Computed values

amorphous InGaZnO4, O atom (bonded to 1 In, 1 Ga and 2 Zn; 2.79 Å from the defect) at an O vacancy holding one H (charge +1; as H on metal; the missing O was bonded to 1 In and 2 Ga; nearest metals Ga at 1.9 Å, Ga at 2.1 Å, In at 2.3 Å, Zn at 2.8 Å and Zn at 3.1 Å); r²SCAN (remark: such values missed their lab check; a learned potential made the glass; includes a lasting rearrangement of the glass); quadrupole coupling C_Q of ¹⁷O: -2.07 MHz; field-gradient asymmetry η: 0.40